1. hcp Ho: revPBE+D3 (remark: 4f moments left out) spin moment at the Ho site 0.00 Bohr magnetons; vs observed: ordered moment = 9.7 μB (for Ho, approximate, conical structure, neutron diffraction)